Calculated properties

We ran HSE06+D3 on P2S (space group Cmcm, No. 63) and found that its net magnetic moment μ is 0.00 μB per atom.
When Li2Ge2NbB3O12 (space group I-4, No. 82) is calculated with r2SCAN, the net magnetic moment μ is 0.00 μB per atom.
We ran r2SCAN+D4 on titanium telluride (Ti5Te2) (space group I4/mmm, No. 139) (remark: the magnetic order is undecided) and found that its net magnetic moment μ is 0.02 μB per atom.
We ran r2SCAN+rVV10 on the Cs-Bi compound Cs3Bi (space group Fm-3m, No. 225) and found that its net magnetic moment μ is 0.00 μB per atom.